Computed values

Crystal; Case; Theory; ⟨d(H–Ga)⟩ (defect H, 2 neighbors, 72-site cell, 1 k-point) [Å]; ⟨d(F–Ga)⟩ (defect F, 2 neighbors, 72-site cell, 1 k-point) [Å]
GaN; H_i–F_N complex, defect charge +1, C1 point symmetry; PBEsol at r²SCAN's lattice; 1.679; 1.950